Simulation summary

1. tetragonal Sc₅Se₄ in #87, neutral Sc monovacancy (5-fold site), 27-atom cell: r²SCAN average outward relaxation of the first-neighbor shell around the defect 0.035 Å, largest displacement of a host atom 0.095 Å
2. orthorhombic Ti₂MoGe₆ in #21, (001) surface plane, 20.1 Å film: r2SCAN+rVV10 (remark: doubtful: it includes the strain energy of another functional's geometry) γ_surf 1.8 J m⁻²
3. trigonal AgInP₂Se₆ in #163, two-dimensional (2D) nanosheet, 4 layers: HISS average electron effective mass 0.20 m0
4. Sc3NiGa3Si2 in P31m, neutral Ga vacancy, 27-atom cell: r²SCAN D(E) averaged from about 0.4 eV below to about 0.4 eV above E_F 0.395 states/eV per atom
5. tetragonal Ca₂FeO₃Br in #129: BEEF-vdW (remark: not the ground state) D(E) averaged from about 0.4 eV below to about 0.4 eV above E_F 0.372 states/eV per atom, largest local spin magnetic moment μ_spin 3.520 μB
6. Ga8Al2N4As5P in Pm: GGA-PBEsol atomic volume 18 A^3/atom
7. hexagonal strontium telluride in #194, (10-10) surface plane, 11.9 Å film: HSE γ_surf 0.5 J m⁻²
8. Zn2SeTe in P3m1, neutral Te-on-Se antisite, 36-atom cell: HSE average outward relaxation of the first-neighbor shell around the defect 0.131 Å, largest displacement of a host atom 0.145 Å
9. cubic CaFe₄Sb₁₂ in #204, neutral Sb monovacancy, 34-atom cell, from the pure elements: GGA-PBEsol formation energy E_f 2.6 eV
10. La8P3NTe4 in R-3m, neutral Te interstitial, 32-atom cell: HSE D(E) averaged from about 0.4 eV below to about 0.4 eV above E_F 0.258 states/eV per atom
11. tetragonal Ca₃La₄ in #139, (101) surface plane, 7.4 Å film: r2SCAN+D3(BJ)+SOC electron work function 2.8 eV
12. SrScCuTe3 in Cmcm, (110) surface, 8.0 Å film: GAM (remark: doubtful: it includes the strain energy of another functional's geometry) γ_surf 0.3 J m⁻²